DFT results

According to r2SCAN, K3O8P2Sm (P2_1/m, No. 11) has a nearest neighbours (P–O) of 1.53 Å, a nearest neighbours (Sm–O) of 2.31 Å and a nearest neighbours (K–O) of 2.62 Å. At the r2SCAN level, barium peroxide (Pnma, No. 62) shows a nearest neighbours (O–O) of 1.47 Å and a nearest neighbours (Ba–O) of 2.51 Å. According to r2SCAN, As2CuLaZn (P3m1, No. 156) has a nearest neighbours (Zn–As) of 2.48 Å, a nearest neighbours (Cu–As) of 2.50 Å and a nearest neighbours (La–As) of 2.99 Å. According to r2SCAN, Ba5F2HfN4 (Amm2, No. 38) has a nearest neighbours (Hf–N) of 2.08 Å, a nearest neighbours (Ba–N) of 2.56 Å and a nearest neighbours (Ba–F) of 2.71 Å. At the r2SCAN level, sodium yttrium sulfide (R-3m, No. 166) shows a nearest neighbours (Y–S) of 2.75 Å and a nearest neighbours (Na–S) of 2.92 Å. At the r2SCAN+rVV10 level, Ba3SbBO3 (P63/mmc) shows a nearest neighbours (B–O) of 1.39 Å, a nearest neighbours (Ba–O) of 2.74 Å and a nearest neighbours (Ba–Sb) of 3.59 Å. At the r2SCAN level, CCoHo (P4_2/mmc, No. 131) shows a nearest neighbours (Co–C) of 1.81 Å and a nearest neighbours (Ho–C) of 2.49 Å. At the r2SCAN level, YScO3 (P63cm) shows a nearest neighbours (Sc–O) of 2.03 Å and a nearest neighbours (Y–O) of 2.29 Å. At the r2SCAN+U level, NiV3O8 (C2) shows a nearest neighbours (V–O) of 1.66 Å and a nearest neighbours (Ni–O) of 1.92 Å. At the r2SCAN level, BaCoN3 (C2/m, No. 12) shows a nearest neighbours (N–N) of 1.16 Å, a nearest neighbours (Co–N) of 1.69 Å and a nearest neighbours (Ba–N) of 2.75 Å. According to r2SCAN, palladium sulfate (C2/c, No. 15) has a nearest neighbours (S–O) of 1.48 Å and a nearest neighbours (Pd–O) of 2.02 Å. According to r2SCAN, ilmenite-type zinc metastannate (R-3, No. 148) has a nearest neighbours (Zn–O) of 2.03 Å and a nearest neighbours (Sn–O) of 2.04 Å. According to r2SCAN+U, CoCuMgO4 (Imma, No. 74) has a nearest neighbours (Co–O) of 1.91 Å, a nearest neighbours (Mg–O) of 1.94 Å and a nearest neighbours (Cu–O) of 1.97 Å. At the r2SCAN level, D022 niobium trialuminide shows a nearest neighbours (Al–Al) of 2.71 Å and a nearest neighbours (Nb–Al) of 2.71 Å. According to r2SCAN, La4MnOS6 (P63mc) has a nearest neighbours (La–O) of 2.37 Å, a nearest neighbours (Mn–S) of 2.50 Å and a nearest neighbours (La–S) of 2.84 Å. According to r2SCAN, CaIn2F8 (C2/m) has a nearest neighbours (In–F) of 2.02 Å and a nearest neighbours (Ca–F) of 2.16 Å.